Computed values

DFT-PBEsol run on C1 Ge1 Si3 (space group C2/m, No. 12), at 8 GPa finished: volume = 15.2 Å³/atom
DFT (r2SCAN) run on Ge4 Ni1 (space group P3121, No. 152) finished: volume = 16.7 Å³/atom